When amorphous B0.39Mg0.3Si0.26P0.05O1.53 is calculated with r²SCAN+rVV10 (remark: a learned potential made the glass), the density is 2.457 g/cm³, the Young's modulus is 70.2 GPa, the mean coordination of the cations is 3.94, the mean bond length is 1.702 Å and the formation energy is -2.77 eV/atom.
We ran r²SCAN+rVV10 on amorphous Ti0.79Bi0.21O1.9 (remark: a learned potential made the glass) and found that its density is 5.309 g/cm³, its Young's modulus is 103 GPa, its mean coordination of the cations is 5.77, its mean bond length is 2.047 Å and its formation energy is -2.95 eV/atom.
When amorphous S-Ge-Te (30 at.% Ge and 20 at.% Te, balance S) is calculated with r²SCAN with HSE06's shift (remark: a learned potential made the glass), the refractive index at 1550 nm is 2.483.
We ran r²SCAN with HSE06's shift on amorphous Si0.59K0.21Al0.1B0.1O1.59 (remark: a learned potential made the glass) and found that its calculated Tauc gap is 6.77 eV and its refractive index at 633 nm is 1.478.
We ran r²SCAN+rVV10 on amorphous Sn0.44Zn0.3Si0.14In0.12O1.64 (remark: a learned potential made the glass) and found that its density is 5.775 g/cm³, its Young's modulus is 103 GPa, its mean coordination of the cations is 5.09, its mean bond length is 2.006 Å and its formation energy is -1.90 eV/atom.
When amorphous Si0.49Al0.24La0.22Sr0.05O1.72 is calculated with a learned potential, the density is 3.490 g/cm³, the number density is 69.11 atoms/nm³ and the mean coordination of the cations is 4.864.
When amorphous Ge32S48Te20 is calculated with r²SCAN with HSE06's shift (remark: a learned potential made the glass), the refractive index at 1550 nm is 2.618.
We ran r²SCAN with HSE06's shift on amorphous Ge0.4Se0.35As0.25 (remark: a learned potential made the glass; this method failed a lab check: Tauc gap, between like materials) and found that its calculated Tauc gap is 0.722 eV.
We ran r²SCAN with HSE06's shift on amorphous As-Te-Sb-Sn (30 at.% Te, 10 at.% Sb and 10 at.% Sn, balance As) (remark: a learned potential made the glass) and found that its refractive index at 1550 nm is 4.829.
When amorphous boron-carbon-nitrogen-hydrogen (18 at.% B, 60 at.% C, 17 at.% N and 5 at.% H, ρ = 2.433 g/cm³) is calculated with r²SCAN+rVV10 (remark: a learned potential made the glass), the Young's modulus is 283 GPa, the mean coordination is 3.17, the mean bond length is 1.467 Å, the formation energy is 0.135 eV/atom and the pressure is 4.8 GPa.
We ran r²SCAN with HSE06's shift on amorphous silicon oxynitride (SiO1.24N0.507) (remark: a learned potential made the glass) and found that its calculated Tauc gap is 5.09 eV and its refractive index at 633 nm is 1.622.
We ran r²SCAN on amorphous Hf0.83Al0.17O1.92 (remark: a learned potential made the glass) and found that its static dielectric constant is 17.4.
When amorphous Te0.52S0.3Ge0.18 is calculated with r²SCAN+rVV10 (remark: a learned potential made the glass), the density is 4.590 g/cm³, the Young's modulus is 19.4 GPa, the mean coordination is 2.47, the mean bond length is 2.518 Å and the formation energy is -0.0637 eV/atom.
We ran r²SCAN with HSE06's shift on amorphous Sn0.5Si0.3W0.2O2.2 (remark: a learned potential made the glass) and found that its calculated Tauc gap is 3.89 eV and its refractive index at 633 nm is 1.834.
When amorphous Ti74Nb20Si6 oxide is calculated with r²SCAN with HSE06's shift (remark: a learned potential made the glass), the calculated Tauc gap is 4.07 eV and the refractive index at 633 nm is 2.333.
When amorphous Si0.92Ge0.08Ox is calculated with r²SCAN (remark: a learned potential made the glass), the static dielectric constant is 3.92.
We ran r²SCAN+rVV10 on amorphous Te0.65S0.18Sb0.11Si0.06 (remark: a learned potential made the glass) and found that its density is 5.054 g/cm³, its Young's modulus is 17.8 GPa, its mean coordination is 2.38, its mean bond length is 2.672 Å and its formation energy is -0.0606 eV/atom.
When amorphous silicon boron oxynitride (Si0.79B0.21O0.851N0.696) is calculated with r²SCAN+rVV10 (remark: a learned potential made the glass), the density is 2.555 g/cm³, the Young's modulus is 127 GPa, the mean coordination of the cations is 3.78, the mean bond length is 1.640 Å and the formation energy is -1.93 eV/atom.
We ran r²SCAN on amorphous silicon boron barium oxynitride (Si0.56B0.28Ba0.16O0.713N0.658) (remark: a learned potential made the glass) and found that its static dielectric constant is 7.62.
When amorphous Sb0.4S0.37Se0.23 is calculated with r²SCAN (remark: a learned potential made the glass), the static dielectric constant is 24.2.
When amorphous ZnGaInOx (Zn:Ga:In = 68:20:12) is calculated with r²SCAN with HSE06's shift (remark: a learned potential made the glass), the refractive index at 633 nm is 2.026.
When amorphous B52Al48 oxide is calculated with r²SCAN+rVV10 (remark: a learned potential made the glass), the density is 2.496 g/cm³, the Young's modulus is 87.2 GPa, the mean coordination of the cations is 3.79, the mean bond length is 1.627 Å and the formation energy is -2.83 eV/atom.
When amorphous hafnium aluminum silicon oxynitride (Hf0.9Al0.05Si0.05O0.79N0.79) is calculated with r²SCAN with HSE06's shift (remark: a learned potential made the glass), the calculated Tauc gap is 3.37 eV and the refractive index at 633 nm is 2.430.
When amorphous Al50Si50 oxynitride with 6% N is calculated with r²SCAN (remark: a learned potential made the glass), the static dielectric constant is 6.21.
We ran r²SCAN on amorphous Si oxynitride with 27% N (remark: a learned potential made the glass) and found that its static dielectric constant is 4.94.
When amorphous Se0.74Sb0.2S0.06 is calculated with r²SCAN+rVV10 (remark: a learned potential made the glass), the density is 4.638 g/cm³, the Young's modulus is 15.9 GPa, the mean bond length is 2.506 Å and the formation energy is -0.0284 eV/atom.
When a-Zn–Ge–W–Hf–O (18.8 at.% Zn, 10.9 at.% Ge, 6 at.% W, 1.9 at.% Hf and 62.4 at.% O) is calculated with r²SCAN+rVV10 (remark: a learned potential made the glass), the density is 5.685 g/cm³, the Young's modulus is 74.7 GPa, the mean coordination of the cations is 4.56, the mean bond length is 1.914 Å and the formation energy is -1.93 eV/atom.
When amorphous La0.44Si0.36Pb0.2O1.58 is calculated with r²SCAN (remark: a learned potential made the glass), the static dielectric constant is 16.9.
When a-As5Te45Se43S7 is calculated with r²SCAN+rVV10 (remark: a learned potential made the glass), the density is 4.991 g/cm³, the Young's modulus is 16.9 GPa, the mean coordination is 2.21, the mean bond length is 2.589 Å and the formation energy is 0.0980 eV/atom.
We ran r²SCAN on amorphous aluminum silicon oxynitride (Al0.5Si0.5O0.875N0.583) (remark: a learned potential made the glass) and found that its static dielectric constant is 8.29.
When amorphous La61Si39 oxide is calculated with a learned potential, the density is 5.027 g/cm³, the number density is 66.45 atoms/nm³ and the mean coordination of the cations is 6.031.
We ran r²SCAN with HSE06's shift on amorphous Bi70Pb20Ti10 oxide (remark: a learned potential made the glass) and found that its calculated Tauc gap is 3.05 eV and its refractive index at 633 nm is 2.312.